- rhombohedral KCaN9 (R-3m): HSE06 calculated band gap 4.7 eV
- BaCaPt (P4/nmm), (001) surface: r2SCAN+rVV10 work function 2.6 eV
- rhombohedral K6Cs20Si6O25 (R3): r²SCAN energy of formation -2.1 eV/atom
- Bi2CdO6 (P-31m): r2SCAN+rVV10 density 8.31 g/cm³, energy above competing phases 70 meV/atom, cohesive energy 3.63 eV/atom
- H2N-Si(CH2)-S-Si-OH dimer structure (ε = +0.5%): VASP (PBE, half hole) N 1s shift -0.47 eV, Si 2p shift of the right atom 1.46 eV
- cubic IrNiY2 (Fm-3m): r²SCAN energy of formation -0.6 eV/atom
- Au on Cu on Pt(111): our DFT code (PBE) lowest exchange energy with the second layer 0.68 eV, height of OH above the scaling line 0.03 eV, overpotential of oxygen reduction 0.840 V, dissolution potential 1.69 V
- Si: silicon with 3 O and 1 Si added, structure 8c9d5a: our DFT code (PBEsol) energy from the start -1.82 eV
- rhombohedral TaBiBa2O6 (R-3): r²SCAN volume 16 Å³/atom
- orthorhombic CoBiO3 (Pnma): r2SCAN+U volume 12 Å³/atom
- YOCl (R-3m): r²SCAN net moment 0.0 μB/atom
- monoclinic SbPO4 (P2_1/m), Si-on-P substitution (Si_P): the study of a defect (r2SCAN+rVV10, against HSE06's band edges, with one trapped carrier's self-interaction removed) defect's formation energy in mid-gap, under the growth that favours it 0.22 eV
- AlB2-type PuB2 (P6/mmm), (10-11) face: PBE surface energy 1.8 J/m2
- 1 µm of Ga2AsP, doped to 1e15 cm⁻³: PBE bands matched to HSE06, with golden-rule ionisation and PBE phonon scattering in an energy-diffusion equation field at which holes ionise 10⁴ times per cm 0.420 MV/cm
- cubic GaPt (P2_13), (201) face: r²SCAN work function 4.8 eV
- trigonal Al2Au4V2C (P-3m1): r²SCAN energy of formation -0.3 eV/atom